{"formula": "the reaction CCHC(C)O* → CHC* + CCO* on Ru(10-11)", "xc": "RPBE//rev-vdW-DF2", "energy barrier for the surface reaction from the adsorbed initial state [eV]": 0.81}
{"formula": "elementary step cyclo[C(CHCH2)CHCHCHCH]* → cyclo[C(CHCH)CHCHCHCH]* + H* on the Mo(110) surface", "xc": "rev-vdW-DF2", "remark": "this method missed its lab check", "energy barrier for the surface reaction from the adsorbed initial state [eV]": 0.72}